Computed values

MgIn2VO6 [P1], at 300 K by r²SCAN+U → force from third-order IFCs as % of that from second-order IFCs at classical thermal displacements 16, 100 × τ_4ph⁻¹/τ_total⁻¹ for heat-carrying modes 5, coherences' conductivity κ_C as a percentage of total lattice thermal conductivity 5